According to MACE-MPA-0 (machine-learned potential), a neutral molybdenum vacancy (V_Mo) (site 4 of 5) in Pt3Mo8W (space group P2/m) (24-atom cell, chemical potentials of the pure elements) has a defect formation energy of 2.01 eV.

At the DFT (PBEsol) level, a neutral Li interstitial in InAl5N5P (space group Cm) (36-atom cell, from the pure elements) shows a defect formation energy of 1.11 eV.

At the DFT (PBEsol) level, a neutral cobalt vacancy (V_Co) in Zn3Co2Sr (space group P6/mmm) (36-atom cell, chemical potentials of the pure elements) (remark: doubtful) shows a defect formation energy of 0.12 eV.

According to r2SCAN meta-GGA, a neutral Ca vacancy (7-fold site) in Ca4Cu (space group P-1) (30-atom cell, Cu-rich) (remark: doubtful: a label or description may not fit the structure that was computed) has a defect formation energy of 1.28 eV.

According to DFT (PBEsol), a neutral C interstitial in Cu6BiO8 (space group Fm-3m) (30-atom cell, from the pure elements) has a defect formation energy of 1.17 eV.

At the r2SCAN+D3(BJ) level, neutral antisite germanium on the tin sublattice (Ge_Sn) (next to 2 Ge and 2 Sn) in Sn3SiGe4 (space group Amm2) (32-atom cell, chemical potentials of the pure elements) shows a defect formation energy of -0.24 eV.

At the MS-B86bl level, a neutral Rh-on-As antisite in BaFeRhAs2 (space group I-4m2) (25-atom cell, from the pure elements) (remark: doubtful: it includes the strain energy of another functional's geometry) shows a defect formation energy of 2.35 eV.

According to HSE06+D3(BJ), neutral antisite titanium on the platinum sublattice (Ti_Pt) in Pt2TiS2Se4 (space group P-3m1) (36-atom cell, chemical potentials of the pure elements) (remark: doubtful: it includes the strain energy of another functional's geometry) has a defect formation energy of -1.82 eV.

According to r2SCAN meta-GGA, a neutral Si vacancy (site 7 of 8) in SnGe2Si4 (space group Imm2) (28-atom cell, from the pure elements) has a defect formation energy of 2.34 eV.

At the HSE06+D3(BJ) level, a neutral mercury vacancy (V_Hg) in HgO (space group C2/c) (36-atom supercell, Hg-rich conditions) (remark: doubtful: it includes the strain energy of another functional's geometry) shows a defect formation energy of 2.89 eV.

According to DFT (PBEsol), a neutral N vacancy (site 5 of 6) in GaAl5N6 (space group Amm2) (48-atom cell, from the pure elements) has a defect formation energy of 5.49 eV.

At the HSE06 hybrid DFT level, a neutral copper vacancy (V_Cu) in SnMnCuSe4 (space group Imma) (28-atom cell, chemical potentials of the pure elements) (remark: doubtful: it includes the strain energy of another functional's geometry) shows a defect formation energy of 0.84 eV.

According to HSE06 hybrid DFT, a neutral S vacancy (site 3 of 3) in Zn8S3Te5 (space group Pm) (32-atom cell, from the pure elements) (remark: doubtful: it includes the strain energy of another functional's geometry) has a defect formation energy of 3.79 eV.

At the SevenNet-0+D3(BJ) (machine-learned potential) level, neutral antisite selenium on the sulfur sublattice (Se_S) (site 3 of 3) in Zn6S5Se (space group C2) (36-atom cell, chemical potentials of the pure elements) shows a defect formation energy of 0.43 eV.

According to WC, a neutral sulfur self-interstitial (S_i) in AuNaS2O8 (space group P2_1/c) (48-atom cell, chemical potentials of the pure elements) (remark: doubtful: it includes the strain energy of another functional's geometry) has a defect formation energy of 1.36 eV.

At the MACE-MPA-0 (machine-learned potential) level, a neutral silicon vacancy (V_Si) (8-fold site) in Zn4CaSi3 (space group P4/mmm) (32-atom cell, chemical potentials of the pure elements) shows a defect formation energy of 0.25 eV.

At the r2SCAN meta-GGA level, a neutral titanium vacancy (V_Ti) (site 1 of 2) in Ti3Nb2HfC6 (space group C2/m) (36-atom cell, chemical potentials of the pure elements) shows a defect formation energy of 7.59 eV.

According to mBEEF, a neutral interstitial helium atom (He_i) in Sn2Ca6O (space group P-3m1) (27-atom cell, chemical potentials of the pure elements) (remark: doubtful: it includes the strain energy of another functional's geometry) has a defect formation energy of 1.76 eV.

At the r2SCAN meta-GGA level, a neutral manganese self-interstitial (Mn_i) in MnAg2GeTe4 (space group I-42m) (32-atom cell, chemical potentials of the pure elements) shows a defect formation energy of 0.64 eV.

At the r2SCAN meta-GGA level, neutral antisite gallium on the phosphorus sublattice (Ga_P) (site 1 of 3) in Al3Ga3P5As (space group P2) (24-atom cell, chemical potentials of the pure elements) (remark: doubtful) shows a defect formation energy of 2.97 eV.

At the PET-MAD-S 1.6 (machine-learned potential) level, a neutral cadmium vacancy (V_Cd) in ZnHg2CdTe4 (space group P1) (32-atom cell, chemical potentials of the pure elements) shows a defect formation energy of 2.20 eV.

At the DFT (PBEsol) level, a neutral tellurium vacancy (V_Te) (next to 2 Cd and 2 Zn) in Zn3CdSTe3 (space group Pmm2) (32-atom cell, chemical potentials of the pure elements) shows a defect formation energy of 1.90 eV.

According to DFT (PBEsol), a neutral arsenic vacancy (V_As) in PdHf6As2 (space group P31m) (27-atom cell, chemical potentials of the pure elements) has a defect formation energy of 4.68 eV.

According to rVV10, a neutral tantalum self-interstitial (Ta_i) in MoNb2TaS8 (space group Cm) (24-atom cell, chemical potentials of the pure elements) (remark: doubtful: the cells may differ in a second way, such as a distortion that only some of them made, so their differences needn't come from the stated change) has a defect formation energy of -2.03 eV.